Computed values

Formula  System  Functional  Remark  Monolayer thickness (top atom of the uncoated surface to top atom of the molecules, excluding H) [Å]
bare Cu(111)  ordered monolayer of the sulfonic acid C12H26O3S (R-SO3H → RSO3* + ½ H2, R = dodecyl), 5.21 molecules per nm², 2 per cell  rev-vdW-DF2  this kind of calculation missed its lab check  16.4